Simulation summary

formula	symmetry	case	method	remark	result
WHf	Cmmm	-	DFT (PBE)	-	volume 18.4 Å³ per atom
MoZrN2	P-6m2	(11-20) surface plane, 7.4 Å thin film	DFT (PBEsol)	-	work function 3.77 eV
ordered Mg0.5Zn0.5Te0.75Se0.25	R3m	-	r2SCAN+SOC	doubtful: it includes the strain energy of another functional's geometry	energy of mixing from MgZnSe2 and MgZnTe2 in the R3m structure 46.55 meV/atom
Zn3SeTe2	P3m1	-	PET-OMAD-S (machine-learned potential)	-	volume 26.1 Å³ per atom
ordered Hf0.5Zr0.5NCl	R3m	-	PET-MAD-S 1.6+D3(BJ) (machine-learned potential)	-	volume 17.2 Å³ per atom
NbTaHfC3	Imm2	-	DFT (PBEsol)	-	density of states within about 0.4 eV of the Fermi level 0.291 states/eV per atom
Sn2Si4C3Ge3	Pmm2	-	DFT (PBE)	-	density of states within about 0.4 eV of the Fermi level 0.060 states/eV per atom
ordered MoSe1.75S0.25	R3m	two-dimensional crystal, 1 monolayer	PBE+D3(BJ)	-	formation energy -0.62 eV per atom